Simulation summary

We ran LDA on the neutral O interstitial in Sc4ZrCu (space group P4/mmm) (simulation box of 24 atoms) and found that its density of states within about 0.4 eV of the Fermi level is 1.285 states/eV per atom.

When Ba2CaRuO6 (space group Fm-3m) is calculated with HSE06 (remark: not the ground state), the density of states within about 0.4 eV of the Fermi level is 0.308 states/eV per atom, the spin polarisation near the Fermi level is 99.70 % and the largest spin moment on one atom is 1.286 μB.

We ran optB88-vdW on Ca2NbPt3Ge4 (space group P-4m2) and found that its density of states within about 0.4 eV of the Fermi level is 0.467 states/eV per atom.

We ran HISS on a Pb-on-Ti substitution in titanium monoboride (TiB) (space group Pnma) (Pb doping level: 12.5%) and found that its density of states within about 0.4 eV of the Fermi level is 0.304 states/eV per atom.

We ran HSE06 on ZrCuAl2 (space group C2/m) and found that its density of states within about 0.4 eV of the Fermi level is 0.234 states/eV per atom.

We ran HSE12s on a neutral vacant B site (site 3 of 4) in GaB4P4Sb (space group Imm2) (simulation box of 50 atoms) and found that its density of states within about 0.4 eV of the Fermi level is 0.117 states/eV per atom.

We ran mBEEF on a Ca-on-Mg substitution (14-fold site) in Mg3Ag4Al (space group I4/mmm) (1 out of 15) and found that its density of states within about 0.4 eV of the Fermi level is 0.246 states/eV per atom.

When a Bi-on-Sb substitution (3-fold site) in BaSb3 (space group C2/m) (1 out of 24) is calculated with N12, the density of states within about 0.4 eV of the Fermi level is 0.244 states/eV per atom.

We ran r²SCAN on a neutral vacant Pd site (site 4 of 5) in ordered Zr0.5Ti0.5Pd7 (space group P4/mmm) (simulation box of 32 atoms) and found that its density of states within about 0.4 eV of the Fermi level is 0.851 states/eV per atom.

When a Hg-on-Zn substitution in YScAgZn (space group F-43m) (1 out of 8) is calculated with OFR2, the density of states within about 0.4 eV of the Fermi level is 0.848 states/eV per atom.

When a neutral Au-on-Bi antisite in Mg6AuBi2 (space group P-62m) (27-atom cell) is calculated with r²SCAN, the density of states within about 0.4 eV of the Fermi level is 0.295 states/eV per atom.

We ran r²SCAN+D3(BJ) on a neutral Te vacancy (3-fold site) in InBi2Te4 (space group R-3m) (28-atom cell) and found that its density of states within about 0.4 eV of the Fermi level is 0.312 states/eV per atom.